optB86b-vdW on r²SCAN geometries run on tantalum carbide (space group #225), solute Sc atoms, rich limits set by the pure elements or spontaneous vacancies, ignoring other compounds (remark: the same calculation in r2SCAN missed its lab check; this route is in doubt) finished: Q (V_Ta mechanism, equilibrium, Ta-rich, from the most stable site) = 8.85 eV, C-rich equilibrium activation enthalpy of diffusion via V_Ta, with its most stable site as the zero of energy = 8.26 eV
r2SCAN run on tantalum hemicarbide (space group #164), solute Sb atoms, rich limits set by the pure elements or spontaneous vacancies, ignoring other compounds (remark: this method missed its lab check) finished: Q (V_Ta mechanism, equilibrium, Ta-rich, from the most stable site) = 8.49 eV, C-rich equilibrium activation enthalpy of diffusion via V_Ta, with its most stable site as the zero of energy = 7.39 eV